DFT results

formula  space group  system  theory  remark  result
amorphous indium zinc oxide with an atomic In:Zn ratio of 1:2  -  Zn atom (neighbours O at 1.94, 1.95 and 1.97 Å; H at 1.69 Å; nearest metal Zn at 2.88 Å; 1.69 Å from the defect) at an O vacancy holding one H (charge +1; as H on metal; the missing O was bonded to 2 In and 2 Zn; nearest metals Zn at 2.0 Å, In at 2.1 Å, Zn at 2.1 Å, In at 2.5 Å and Zn at 2.9 Å)  HSE06 ΔSCF on r2SCAN geometries  not checked against measurements; a learned potential made the glass; without the cell's charged background, about 0.2 eV higher per unit of positive charge  Zn 2p core-level binding energy shift relative to the Zn average in the defect-free film 0.23 eV
amorphous oxide with a metal composition of In:Ga:Zn = 5:1:3  -  Zn atom (neighbours O at 1.94, 1.94 and 1.98 Å; H at 1.62 Å; nearest metal Zn at 2.85 Å; 1.62 Å from the defect) at an O vacancy holding one H (charge -1; as H on metal; the missing O was bonded to 2 In and 2 Zn; nearest metals In at 1.7 Å, In at 2.0 Å, Zn at 2.3 Å, Zn at 2.9 Å and Ga at 3.6 Å)  HSE06 ΔSCF on r2SCAN geometries  not checked against measurements; a learned potential made the glass; it may ionize in a larger cell; metals trap two of the electrons, and in HSE06 such forms are almost never as stable as charge +1; without the cell's charged background, about 0.2 eV higher per unit of positive charge  Zn 2p core-level binding energy shift relative to the Zn average in the defect-free film 0.13 eV
amorphous oxide with a metal composition of In:Ga:Zn = 2:1:3  -  Zn atom (neighbours O at 1.91, 1.95, 2.12, 2.24 and 2.31 Å; nearest metal Zn at 2.67 Å; 3.49 Å from the defect) at an O vacancy (charge +2; the missing O was bonded to 3 In and 1 Zn; nearest metals In at 2.3 Å, In at 2.3 Å, In at 2.4 Å, Zn at 2.8 Å and Zn at 3.3 Å)  LAK ΔSCF on r2SCAN geometries  not checked against measurements; a learned potential made the glass; without the cell's charged background, about 0.2 eV higher per unit of positive charge  Zn 2p core-level binding energy shift relative to the Zn average in the defect-free film 0.27 eV
amorphous gallium zinc oxide with an atomic Ga:Zn ratio of 1:5  -  Zn atom (with a share of the trapped electrons; neighbours O at 1.90 and 1.94 Å; nearest metal Ga at 2.42 Å; 1.59 Å from the defect) at an O vacancy (charge 0; the missing O was bonded to 1 Ga and 3 Zn; nearest metals Zn at 1.6 Å, Ga at 1.6 Å, Zn at 2.4 Å, Zn at 2.4 Å and Ga at 3.2 Å)  LAK ΔSCF on r2SCAN geometries  not checked against measurements; a learned potential made the glass  Zn 2p core-level binding energy shift relative to the Zn average in the defect-free film 0.36 eV
amorphous InGaZnO₄ capped with amorphous Al₂O₃  -  Zn atom (bonded to 4 O at 1.87 to 2.16 Å; 2.3 Å from the defect's centre; 0.8 Å into the amorphous InGaZnO4 from the interface) at an O vacancy (charge +2; 0.2 Å into the amorphous InGaZnO4 from the interface) in a stack  r2SCAN ΔSCF on HSE06 geometries  atoms' shifts narrowly missed their lab check; one small model of the interface; includes a wider rearrangement of the stack  zinc 2p binding energy minus its average over the interior of the amorphous InGaZnO₄ lacking the defect 0.53 eV
amorphous indium zinc oxide with an atomic In:Zn ratio of 1:5  -  Zn atom (neighbours O at 1.92, 1.94 and 2.14 Å; H at 1.62 Å; nearest metal Zn at 2.66 Å; 1.62 Å from the defect) at interstitial H (charge -1; as H on metal; nearest metals Zn at 1.6 Å, Zn at 1.9 Å, Zn at 2.1 Å, Zn at 3.0 Å and Zn at 3.1 Å)  HSE06 ΔSCF on r2SCAN geometries  not checked against measurements; a learned potential made the glass; usually not the lowest form at this charge; without the cell's charged background, about 0.2 eV higher per unit of positive charge  Zn 2p core-level binding energy shift relative to the Zn average in the defect-free film 0.20 eV
amorphous oxide with a metal composition of In:Ga:Zn = 1:1:2  -  Zn atom (with a share of the trapped electrons; neighbours O at 1.95, 2.00 and 2.13 Å; nearest metal Zn at 2.49 Å; 1.78 Å from the defect) at an O vacancy (charge 0; the missing O was bonded to 1 In, 1 Ga and 2 Zn; nearest metals Zn at 1.8 Å, In at 1.9 Å, Zn at 1.9 Å, Ga at 2.5 Å and Zn at 3.4 Å)  r2SCAN ΔSCF  not checked against measurements; a learned potential made the glass  Zn 2p core-level binding energy shift relative to the Zn average in the defect-free film 0.10 eV
amorphous oxide with a metal composition of In:Ga:Zn = 5:1:6  -  nearest metal to an H on metal at an O vacancy holding two H (charge 0)  HSE06 ΔSCF on r2SCAN geometries  not checked against measurements; a learned potential made the glass; some sites include a lasting rearrangement of the glass  average Zn 2p chemical shift at 6 zinc sites from the mean zinc binding energy in the defect-free film 0.09 eV; ΔEB(Zn 2p) relative to the Zn average in the defect-free film (minimum of 6 Zn sites) -0.16 eV; ΔBE(Zn 2p) relative to the Zn mean in the defect-free film (max of 6 Zn sites) 0.39 eV; 1σ width of the Zn 2p core-level shift (CLS) distribution for the 6 sites where that species is Zn 0.21 eV; mean core-level binding-energy shift ΔEB of Zn 2p (3 sites bonded to 3 O and 1 H, zero at the Zn average of the defect-free film) 0.27 eV; mean core-level binding-energy shift ΔEB of Zn 2p (3 sites bonded to 4 O and 1 H, zero at the Zn average of the defect-free film) -0.09 eV
amorphous indium zinc oxide with an atomic In:Zn ratio of 1:1  -  Zn atom (neighbours O at 1.87, 1.87 and 1.93 Å; nearest metal In at 3.04 Å; 2.4 Å from the defect) at an O vacancy (charge +2; the missing O was bonded to 2 In and 2 Zn; nearest metals Zn at 2.4 Å, In at 2.5 Å, Zn at 2.7 Å, In at 2.8 Å and Zn at 2.9 Å)  r2SCAN ΔSCF  not checked against measurements; a learned potential made the glass; without the cell's charged background, about 0.2 eV higher per unit of positive charge  Zn 2p core-level binding energy shift relative to the Zn average in the defect-free film 0.94 eV
low-density amorphous InGaZnO₄ (4.75 g/cm³)  -  Zn atom (neighbours O at 1.94, 1.94 and 2.03 Å; H at 1.62 Å; nearest metal Ga at 2.84 Å; 1.62 Å from the defect) at an O vacancy holding one H (charge -1; as H on metal; the missing O was bonded to 3 In; nearest metals In at 1.7 Å, In at 1.7 Å, In at 2.2 Å, Zn at 3.1 Å and Zn at 3.3 Å)  r2SCAN ΔSCF  not checked against measurements; a learned potential made the glass; it may ionize in a larger cell; metals trap two of the electrons, and in HSE06 such forms are almost never as stable as charge +1; without the cell's charged background, about 0.2 eV higher per unit of positive charge  Zn 2p core-level binding energy shift relative to the Zn average in the defect-free film 0.00 eV
amorphous oxide with a metal composition of In:Ga:Zn = 2:1:1  -  nearest metal to an H on metal at an O vacancy holding two H (charge 0)  LAK ΔSCF on r2SCAN geometries  not checked against measurements; a learned potential made the glass  average Zn 2p chemical shift at 4 zinc sites from the mean zinc binding energy in the defect-free film 0.36 eV; ΔEB(Zn 2p) relative to the Zn average in the defect-free film (minimum of 4 Zn sites) 0.20 eV; ΔBE(Zn 2p) relative to the Zn mean in the defect-free film (max of 4 Zn sites) 0.59 eV; 1σ width of the Zn 2p core-level shift (CLS) distribution for the 4 sites where that species is Zn 0.17 eV
zinc-blende gallium arsenide  F4̄3m, cubic  (Sn_Ga + Zn_Ga) complex, charge 0, atom: Zn with 4 As at 2.43 to 2.45 Å, part of the defect  r2SCAN ΔSCF  such values missed their lab check, which had only other elements; one k-point can split like atoms by about 0.3 eV  Zn 2p BE shift referenced to the zinc-on-gallium defect with charge -1 0.28 eV; initial-state contribution to the Zn 2p core-level shift relative to substitutional Zn on the Ga site in charge state -1 0.30 eV; final-state contribution to the Zn 2p core-level shift relative to Zn on the Ga site in charge state -1 -0.02 eV
amorphous oxide with a metal composition of In:Ga:Zn = 1:2:1  -  Zn atom (neighbours O at 1.94, 2.03 and 2.05 Å; H at 1.64 Å; nearest metal Ga at 3.15 Å; 1.64 Å from the defect) at interstitial H (charge -1; as H on metal; nearest metals Zn at 1.6 Å, Ga at 1.9 Å, Ga at 3.0 Å, Ga at 3.1 Å and Ga at 3.2 Å)  r2SCAN ΔSCF  not checked against measurements; a learned potential made the glass; usually not the lowest form at this charge; without the cell's charged background, about 0.2 eV higher per unit of positive charge  Zn 2p core-level binding energy shift relative to the Zn average in the defect-free film -0.11 eV
amorphous HfO2 on amorphous In3GaZn2O8  -  Zn atom (bonded to 4 O at 1.89 to 1.99 Å; 2.2 Å from the defect's centre; 5.0 Å into the amorphous In3GaZn2O8 from the interface) at interstitial H (charge +1; 3.2 Å into the amorphous In3GaZn2O8 from the interface) in a stack  HSE06 ΔSCF  atoms' shifts narrowly missed their lab check; one small model of the interface  Zn 2p core-level shift (CLS) referenced to the same atom in the defect-free cell 0.54 eV
zinc-blende ZnS  F4̄3m, cubic  (Vac_S + Vac_S) complex, charge -2, atom: Zn with 2 S at 2.41 to 2.52 Å and 2 Zn at 2.56 to 2.58 Å, 2.2 Å from the defect  r2SCAN ΔSCF  such values missed their lab check, which had only other elements  Zn 2p core-level shift relative to the perfect crystal -1.06 eV; initial-state contribution to the Zn 2p core-level shift relative to the perfect crystal -0.70 eV; core-hole screening component of the zinc 2p XPS chemical shift vs. the defect-free crystal -0.36 eV
amorphous oxide with a metal composition of In:Ga:Zn = 4:1:1  -  Zn atom (neighbours O at 1.87, 2.00, 2.04 and 2.15 Å; nearest metal In at 3.11 Å; 2.43 Å from the defect) at interstitial H (charge +1; as a hydroxyl; nearest metals Zn at 2.4 Å, Zn at 2.5 Å, In at 2.6 Å, Ga at 2.6 Å and Ga at 2.8 Å)  r2SCAN ΔSCF  not checked against measurements; a learned potential made the glass; without the cell's charged background, about 0.2 eV higher per unit of positive charge  Zn 2p core-level binding energy shift relative to the Zn average in the defect-free film 0.30 eV
amorphous oxide with a metal composition of In:Ga:Zn = 1:3:6  -  Zn atom (with a share of the trapped electrons; neighbours O at 2.01, 2.04 and 2.08 Å; nearest metal Zn at 2.66 Å; 1.73 Å from the defect) at an O vacancy (charge 0; the missing O was bonded to 1 Ga and 3 Zn; nearest metals Zn at 1.7 Å, Zn at 1.7 Å, Zn at 1.9 Å, Ga at 2.1 Å and Ga at 3.3 Å)  r2SCAN ΔSCF  not checked against measurements; a learned potential made the glass  Zn 2p core-level binding energy shift relative to the Zn average in the defect-free film -0.04 eV
amorphous InGaZn₄O₇ capped with amorphous HfO₂  -  Zn atom (bonded to 4 O at 1.95 to 2.06 Å; 2.6 Å from the defect's centre; 1.8 Å into the amorphous InGaZn4O7 from the interface) at an O vacancy (charge +2; 0.6 Å into the amorphous InGaZn4O7 from the interface) in a stack  PBEsol ΔSCF on HSE06 geometries  atoms' shifts narrowly missed their lab check; one small model of the interface; includes a wider rearrangement of the stack  Zn 2p core-level shift (CLS) referenced to the same atom in the defect-free cell 0.25 eV; Zn 2p ΔBE, initial-state part (with defect minus without, same atom) 0.16 eV; Zn 2p chemical shift due to final-state effects, relative to the same atom in the defect-free system 0.09 eV
amorphous indium zinc oxide with an atomic In:Zn ratio of 2:1  -  Zn atom (neighbours O at 1.92, 1.94, 1.96 and 2.09 Å; nearest metal Zn at 2.97 Å; 2.47 Å from the defect) at interstitial H (charge +1; as a hydroxyl; nearest metals Zn at 2.4 Å, Zn at 2.5 Å, Zn at 2.5 Å, In at 2.8 Å and Zn at 2.9 Å)  HSE06 ΔSCF on r2SCAN geometries  not checked against measurements; a learned potential made the glass; without the cell's charged background, about 0.2 eV higher per unit of positive charge  Zn 2p core-level binding energy shift relative to the Zn average in the defect-free film 0.25 eV
amorphous InGaZn₄O₇ capped with amorphous Al₂O₃  -  Zn atom (bonded to 3 O at 2.03 to 2.10 Å and 1 C at 2.05 Å; bonded to the added C; 1.1 Å into the amorphous InGaZn4O7 from the interface) at C on O's site with added H (charge -1; 1.6 Å into the amorphous InGaZn4O7 from the interface) in a stack  HSE06 ΔSCF  atoms' shifts narrowly missed their lab check; one small model of the interface  zinc 2p binding energy minus its average over the interior of the amorphous InGaZn₄O₇ lacking the defect -0.64 eV
amorphous gallium zinc oxide with an atomic Ga:Zn ratio of 1:2  -  Zn atom (neighbours O at 1.91, 1.97 and 2.03 Å; H at 1.66 Å; nearest metal Zn at 2.83 Å; 1.66 Å from the defect) at an O vacancy holding one H (charge +1; as H on metal; the missing O was bonded to 4 Zn; nearest metals Zn at 1.7 Å, Zn at 1.9 Å, Zn at 2.1 Å, Zn at 2.4 Å and Zn at 3.4 Å)  r2SCAN ΔSCF  not checked against measurements; a learned potential made the glass; without the cell's charged background, about 0.2 eV higher per unit of positive charge  Zn 2p core-level binding energy shift relative to the Zn average in the defect-free film 0.52 eV
amorphous oxide with a metal composition of In:Ga:Zn = 3:1:1  -  Zn atom (neighbours O at 1.94, 2.01 and 2.05 Å; H at 1.64 Å; nearest metal In at 3.10 Å; 1.64 Å from the defect) at an O vacancy with one H 4.0 Å away (charge -1; as H on metal; the missing O was bonded to 2 In and 2 Zn; the metals nearest to the vacant site are Ga at 1.6 Å, In at 1.6 Å, Zn at 2.1 Å, Ga at 3.2 Å and Zn at 3.4 Å)  LAK ΔSCF on r2SCAN geometries  not checked against measurements; a learned potential made the glass; it may ionize in a larger cell; metals trap two of the electrons, and in HSE06 such forms are almost never as stable as charge +1; without the cell's charged background, about 0.2 eV higher per unit of positive charge  Zn 2p core-level binding energy shift relative to the Zn average in the defect-free film -0.22 eV
amorphous gallium zinc oxide with an atomic Ga:Zn ratio of 1:1  -  Zn atom (neighbours O at 1.88, 1.93, 1.99 and 2.07 Å; nearest metal Zn at 2.63 Å), sample 3, generated by quenching, no defect introduced  HSE06 ΔSCF on r2SCAN geometries  not checked against measurements; a learned potential made the glass  Zn 2p core-level binding energy shift relative to the Zn average in the defect-free film 0.01 eV